Calculated properties

At the r²SCAN on HSE06 geometries level, P substituting for Si adjacent to O substituting for C (PSi–OC) in 4H-silicon carbide [P63mc, #186] (4H polytype, charge +2, spin 1/2, on the hexagonal site of C and the quasi-cubic site of Si, about Cs symmetry, nucleus: C with 4 Si at 1.88 to 1.89 Å, 4.58 Å from the atom with the most spin) (remark: in a test radical the isotropic part was over 25% off the all-electron value) shows an isotropic ¹³C hyperfine coupling a of 13.6 MHz and an axial ¹³C hyperfine coupling b (A∥ = a + 2b) of 2.21 MHz.